Calculated properties

## FeNiO₂ (P3m1, No. 156), -2.4% biaxial strain parallel to (0001)
GGA-PBE results
calculated E_g: 0.0 eV

## B₂La (P6/mmm, No. 191), +1.5% biaxial strain parallel to (112̄0)
GGA-PBE results
remark: doubtful
total energy per atom referenced to zero strain: 2.724 meV/atom

## Cs₂MnO₃Rb (P2₁2₁2₁, No. 19)
PBE+U results
magnetic moment per atom: 0.0 μ_B/atom

## SeSn, 2D sheet, +0.75% in-plane biaxial strain
GGA-PBE results
lowest q = 0 optical phonon frequency ν_opt (minus sign if imaginary): 47.41 1/cm

## GeSiN2O (P21), -1.5% biaxial strain in the (100) plane
HSE06@PBE results
calculated direct gap E_g,dir: 5.366 eV

## rutile NbO₂ (P4₂/mnm, No. 136)
GGA-PBEsol results
enthalpy of formation: -2.6 eV/atom
experimental value: formation enthalpy -797 kJ/mol (rutile type)

## Au₄CdGeLa₂ (R3̄m, No. 166)
PET-OMat-S (machine-learned potential) results
atomic volume: 24 Å³ per atom

## CoNiGeSi (P21/m), -2% biaxial strain in the (010) plane
GGA-PBEsol results
a-axis lattice constant: 5.137 angstrom
unit cell dimension b: 3.320 angstrom
c-axis lattice parameter: 5.718 angstrom
crystal density: 7.437 g/cm^3
avg. NN distance r_NN: 2.277 angstrom
minimum distance from Ni to its nearest neighbors: 2.279 angstrom